Computed values

With r2SCAN, we obtain for Li2PtH2 (I4/mmm, No. 139) (wavelength: 633, thickness: 10) a reflectance difference between polarizations at 633 nm of 72 points.
With r²SCAN+rVV10, we obtain for TlBiS2 (R3m, No. 160) an electron band mass of 0.21 m_0.
With r²SCAN with spin-orbit coupling, we obtain for tetradymite (Bi2Te2S) (R-3m) an E_inv (r2SCAN, negative for inverted bands) of -0.18 eV.
Calculations on Ca5O(O2)4 (R-3m) with HSE06 (remark: without LO-TO splitting) yield a highest-frequency Γ mode without LO–TO splitting of 998 cm⁻¹.
Calculations on GaTeCl (Pnnm, No. 58) with r²SCAN+rVV10 yield a hole effective mass in the heaviest direction of 2.70 m_0, a splitting between the top two valence bands at the VBM of 0.17 eV, a smallest splitting between the lowest and next conduction bands near the conduction band minimum of 0.00 eV, a minimum splitting between the top two valence bands near the VBM of 0.00 eV, an energy separation between the CBM and the opposite-spin conduction band edge of 0.00 eV and an energy separation between the VBM and the opposite-spin valence band edge of 0.00 eV.
Calculations on LiMg4In (Amm2) with r2SCAN yield a total magnetic moment per atom of 0.0 μB/atom.
With Boltzmann equation in PET-MAD, on a structure that the potential relaxed and DFT didn't, we obtain for CdHfO3 (R3c) (temperature: 300) an average κL at 300 K (MLIP, BTE) of 5.20 W/m·K, a lattice thermal conductivity along the most conductive direction at 300 K from the Boltzmann transport equation with a machine-learned potential of 5.42 W/m·K, a Boltzmann-transport lattice thermal conductivity κl along the poorest-conducting direction at 300 K from a machine-learned force field of 4.74 W/m·K, a ratio of κL along the most conductive direction to that along the least conductive at 300 K (Boltzmann transport, ML interatomic potential) of 1.14, an average isotopically pure lattice thermal conductivity at 300 K (BTE, machine-learning potential) of 5.23 W/m·K and an average fractional linewidth Γ/ω at T = 300 K from the phonon BTE with an ML potential of 2.9 %.
With PBEsol, we obtain for Os2AgAu2Al3 (P4/mmm, No. 123) a ΔEf of -0.3 eV atom⁻¹.
With Boltzmann equation in r²SCAN, we obtain for Y2CrO6 (C2/c, No. 15) (temperature: 300) a lattice thermal conductivity (κxx + κyy + κzz)/3 at 300 K (r2SCAN, BTE) of 1.75 W/m·K.
Calculations on LuMg4O4N (I4/mmm, No. 139) with a calculation of effective masses (r²SCAN on HSE06's structure, without spin-orbit coupling) (remark: or more) yield an electron effective mass in the heaviest direction of 50 m_0 and a hole effective mass in the heaviest direction of 50 m_0.
Calculations on Na2HgSnS4 (I-42m, No. 121) with r2SCAN yield an electronic contribution to the dielectric constant of 4.64, a lowest zone-center optical phonon frequency of 42 cm⁻¹ and a wavenumber of the highest vibrational mode at the Brillouin zone center with TO–LO splitting of 367 cm⁻¹.
With r²SCAN+rVV10, we obtain for LaTeCl (P4/nmm, No. 129) an electron band mass of 0.44 m_0.
With r2SCAN, we obtain for PtTe (R-3m, No. 166) an electron-phonon resistivity at 300 K along the direction of highest conductivity of 10.80 micro-ohm cm, a ratio of the largest to the smallest principal resistivity of 2.21, a phonon contribution to the resistivity at 77 K (Ziman formula, r2SCAN meta-GGA) of 2.66 micro-ohm cm, a temperature coefficient of the phonon-limited resistivity at 300 K in r2SCAN of 0.347 % per K, a Drude mean free time of electrons at 300 K from the r2SCAN functional of 10.8 fs and a ħω_p (r²SCAN) of 5.87 eV.
Calculations on RbTl3I4 (Pm-3m, No. 221) with r²SCAN+rVV10 yield a total magnetic moment per atom of 0.0 μB/atom.
Calculations on NaSn5 (P-42_1m, No. 113) with r2SCAN yield an electrical resistivity at 300 K of 39 micro-ohm cm.
With r2SCAN, we obtain for Ba4Hf3PoO12 (I4/m, No. 87) (temperature: 300, carriers: holes, doping: 19) a hole deformation potential of 2.8 eV, an ε∞ (AMSET input) of 4.6, a low-frequency dielectric constant used as input to AMSET of 43.1, an effective polar optical phonon energy of 64 meV and a longitudinal elastic constant supplied to AMSET of 275 GPa.
Calculations on Cs2NaLaBr6 (I4/m) with r²SCAN+rVV10 yield a low-frequency dielectric constant of 7.
Calculations on wurtzite MgS (P63mc) with r2SCAN yield a maximum thickness-extensional electromechanical coupling k_t² of 6.9 %, a maximum longitudinal piezoelectric strain coefficient of 12.6 pC/N, a maximum longitudinal piezoelectric constant e33 of 0.62 C/m², a maximum effective transverse piezoelectric coefficient e31,f of 0.56 C/m², a maximum longitudinal piezoelectric voltage coefficient of 180.0 mV m/N and a max. harvester FoM e31,f²/ε of 4.9 GPa.
Calculations on ordered Cs0.5K0.5VS3 (P1, No. 1) with r2SCAN yield a ΔEf of -1.1 eV atom⁻¹.
With scattering in proportion to the density of states in r²SCAN with spin-orbit coupling, we obtain for Janus SnSeS (P3m1, No. 156) (temperature: 600, doping: 20) a S (n-type, 10²⁰ cm⁻³, 600 K, τ ∝ 1/DOS) of -202 μV K⁻¹ and a thermoelectric power for 10²⁰ holes/cm³ at 600 K in the DOS scattering model of 204 μV K⁻¹.
With isotropic Eliashberg theory in PBEsol, we obtain for TiNbCN (R3m) an isotropic Eliashberg Tc of 5.5 K.
Calculations on double perovskite Ba2MgMoO6 with r²SCAN+U yield an atomic volume of 13 Å^3/atom.
With r²SCAN+rVV10, we obtain for ScNiP (Pnma, No. 62) a total magnetic moment per atom of 0.0 μB/atom.
With PBEsol, Reuss's bound at 300 K, we obtain for CdIn (P4/mmm, No. 123) a PBEsol Reuss bulk modulus KR at 300 K of 40 GPa.
Calculations on CoRhAl2 (Fm-3m, No. 225) with r2SCAN yield a ΔEf of -0.8 eV atom⁻¹.
With r2SCAN, we obtain for CaRh2P2 (I4/mmm, No. 139) a solar absorption efficiency of a flat surface of 48 %, a negative of the ratio of the real to the imaginary part of the permittivity at 532 nm of 0.00, a reflectance at 532 nm of 47 % and a luminous transmittance in daylight (10 nm film) of 32 %.
With Boltzmann transport at a constant relaxation time (r²SCAN's bands fitted to HSE06's, with spin-orbit coupling), we obtain for ordered BiI0.5Cl0.5 (C2/m, No. 12) (temperature: 600, bands: hse06) a Seebeck coefficient S at 600 K and zero doping of -11 μV K⁻¹.
Calculations on RbScTe2 (R-3m, No. 166) with r²SCAN, of the electrons alone, at long wavelengths yield a refractive index (RI) of 2.623 and a refractive index anisotropy (Δn) of 0.546.
Calculations on YSnGe (Cmcm, No. 63) with r2SCAN yield an atomic volume of 24 Å^3/atom.
With r²SCAN+rVV10, we obtain for CuMo3Te3 (P6_3/m, No. 176) a mass per unit volume of 7.13 g/cc, a formation energy with respect to competing phases of 109 meV/atom, an E_coh per atom of 4.35 eV atom⁻¹ and a total density of states (TDOS) at EF of 0.11 per eV per atom.
With r2SCAN, we obtain for AuZn5 (P-62m) a ΔEf of -0.1 eV atom⁻¹.
Calculations on CsLa2Te3 (R3m, No. 160) with PBEsol yield an electrical resistivity at 300 K of 82 micro-ohm cm.